First-principles data

Sr2Pd2In in C2/c was studied in DFT-r2SCAN, where its ρ equals 6.50 g/cm^3, its energy above the convex hull of competing phases equals -36 meV per atom, its E$_{coh}$ equals 3.55 eV/atom and its total density of states (TDOS) at E$_{F}$ equals 0.31 per eV per atom.
Within DFT-r2SCAN, hexagonal GaN (spin-paired calculation) is found to have a ρ of 6.11 g/cm^3 and an E$_{coh}$ of 4.47 eV/atom. In experiments on GaN (P63mc), the cohesive energy is 901 kJ/mol (heats of formation). In experiments on GaN (wurtzite, P63mc), the density is 6.15 g/cm³ (300 K).
Within DFT-r2SCAN, scheelite-type AgTcO$_{4}$ is found to have a ρ of 5.52 g/cm^3, an energy above the convex hull of competing phases of -155 meV per atom and an E$_{coh}$ of 4.63 eV/atom.
Within r2SCAN+rVV10, BiCuS$_{2}$ in Pnma is found to have a ρ of 6.48 g/cm^3, an energy above the convex hull of competing phases of -3 meV per atom and an E$_{coh}$ of 3.58 eV/atom. As measured, it has a density of 6.38 g/cm³ (emplectite, 298 K, specific gravity).
Within r2SCAN+rVV10, K$_{4}$Pt$_{2}$C$_{4}$H in Cm is found to have a ρ of 4.20 g/cm^3, an E$_{coh}$ of 4.54 eV/atom and a total density of states (TDOS) at E$_{F}$ of 0.12 per eV per atom.
Within DFT-r2SCAN, MnTaO$_{4}$ in P$\bar{1}$ is found to have a ρ of 7.55 g/cm^3, an energy above the convex hull of competing phases of 0 meV per atom and an E$_{coh}$ of 6.43 eV/atom.
Within DFT-r2SCAN, InGa2AlO6 in Pna21 is found to have a ρ of 5.80 g/cm^3, an energy above the convex hull of competing phases of 32 meV per atom and an E$_{coh}$ of 5.17 eV/atom.
AgZn$_{2}$InS$_{4}$ in I$\bar{4}$2m was studied in DFT-r2SCAN, where its ρ equals 4.56 g/cm^3, its energy above the convex hull of competing phases equals 18 meV per atom and its E$_{coh}$ equals 3.26 eV/atom.
Within DFT-r2SCAN, Ta2N in P-31m is found to have a ρ of 15.67 g/cm^3, an energy above the convex hull of competing phases of -108 meV per atom, an E$_{coh}$ of 7.94 eV/atom and a total density of states (TDOS) at E$_{F}$ of 0.29 per eV per atom. In the lab, Ta2N (P63/mmc) shows a cohesive energy of 7.98 eV per atom (atomization enthalpy at 298 K, thermochemical cycle). In the lab, Ta2N (hexagonal) shows a density of 15.8 g/cm³.
PrFeGe$_{3}$ in I4mm was studied in DFT-r2SCAN, where its ρ equals 7.29 g/cm^3, its energy above the convex hull of competing phases equals 56 meV per atom and its total density of states (TDOS) at E$_{F}$ equals 0.30 per eV per atom.
Within r2SCAN+rVV10, ZnAlSbTe in Pmm2 is found to have a ρ of 4.93 g/cm^3 and an E$_{coh}$ of 3.01 eV/atom.
CaV$_{3}$O$_{8}$ in P2$_{1}$/m was studied in r2SCAN+U, where its ρ equals 3.54 g/cm^3 and its energy above the convex hull of competing phases equals 18 meV per atom.
Within DFT-r2SCAN, PrIr2Ga2 in P4/nmm is found to have a ρ of 11.83 g/cm^3, an energy above the convex hull of competing phases of -15 meV per atom and a total density of states (TDOS) at E$_{F}$ of 0.41 per eV per atom.
TiGe2O6 in P42/mnm was studied in DFT-r2SCAN, where its ρ equals 5.50 g/cm^3, its energy above the convex hull of competing phases equals 34 meV per atom and its E$_{coh}$ equals 5.56 eV/atom.
Within r2SCAN+rVV10, Nb$_{5}$Te in P2/m (spin-paired calculation) is found to have a ρ of 8.92 g/cm^3, an E$_{coh}$ of 6.18 eV/atom and a total density of states (TDOS) at E$_{F}$ of 0.56 per eV per atom.
Within DFT-r2SCAN, Rb$_{2}$K$_{3}$CuAs$_{2}$ in P6$_{3}$/mmc is found to have a ρ of 2.95 g/cm^3, an energy above the convex hull of competing phases of 26 meV per atom and an E$_{coh}$ of 2.14 eV/atom.
Within DFT-r2SCAN, CoNi$_{3}$Si$_{8}$ in Pm$\bar{3}$m is found to have a ρ of 4.98 g/cm^3, an energy above the convex hull of competing phases of -18 meV per atom, an E$_{coh}$ of 5.06 eV/atom and a total density of states (TDOS) at E$_{F}$ of 0.12 per eV per atom.
Within vdW-DF-cx, ZrTe2 in P-3m1 is found to have a ρ of 6.65 g/cm^3, an energy above the convex hull of competing phases of -44 meV per atom and a total density of states (TDOS) at E$_{F}$ of 0.35 per eV per atom. Experiment gives it a density of 6.38 g/cm³.
AlZr$_{4}$N$_{3}$ in P6$_{3}$/mmc was studied in DFT-r2SCAN, where its ρ equals 6.34 g/cm^3, its energy above the convex hull of competing phases equals 22 meV per atom, its E$_{coh}$ equals 6.67 eV/atom and its total density of states (TDOS) at E$_{F}$ equals 0.24 per eV per atom.
Within DFT-r2SCAN, Hf$_{3}$ZrN$_{3}$ in I$\bar{4}$3m is found to have a ρ of 11.86 g/cm^3, an energy above the convex hull of competing phases of 68 meV per atom, an E$_{coh}$ of 7.24 eV/atom and a total density of states (TDOS) at E$_{F}$ of 0.45 per eV per atom.
Within DFT-r2SCAN, GdIr in Cmcm is found to have a ρ of 13.25 g/cm^3, an energy above the convex hull of competing phases of 46 meV per atom, an E$_{coh}$ of 6.32 eV/atom and a total density of states (TDOS) at E$_{F}$ of 0.21 per eV per atom.
Within r2SCAN+rVV10, Y$_{6}$GaS$_{5}$ in C2/m is found to have a ρ of 4.85 g/cm^3, an energy above the convex hull of competing phases of 2 meV per atom, an E$_{coh}$ of 5.78 eV/atom and a total density of states (TDOS) at E$_{F}$ of 0.33 per eV per atom.
BaIn2Se4 in P4/nbm was studied in r2SCAN+rVV10, where its ρ equals 5.22 g/cm^3 and its E$_{coh}$ equals 3.85 eV/atom.
Within DFT-r2SCAN, Sr$_{3}$NdMn$_{2}$O$_{8}$ in Amm2 is found to have a ρ of 5.88 g/cm^3, an energy above the convex hull of competing phases of -13 meV per atom and a total density of states (TDOS) at E$_{F}$ of 0.06 per eV per atom.